DFT results

| formula | system | functional | remark | adsorption energy (negative if bound) [eV] |
|---|---|---|---|---|
| adsorbed O₂ on Ru(101̄5) bearing 0.6 preadsorbed 4-isopropyltoluene (p-cymene) molecules per nm² | 1.69 nm² cell, cymene: p-cymene | rev-vdW-DF2 | this method missed its lab check on clean surfaces; an adsorbed state may be short-lived; it may split as it lands; the search may have missed a lower arrangement of the layer | -2.99 |
| Rh(acac)(CO)₂ adsorbed on Rh(211) precovered with 4.5 Si per nm² | 1.78 nm² cell, acac: acetylacetonate | RPBE//rev-vdW-DF2 | the same calculation in rev-vdW-DF2 missed its lab check on clean surfaces | -0.73 |
| MoCp2Cl2 adsorbed on Mo(110) precovered with 9.1 O per nm² | 1.75 nm² cell | RPBE//rev-vdW-DF2 | the same calculation in rev-vdW-DF2 missed its lab check on clean surfaces | -0.50 |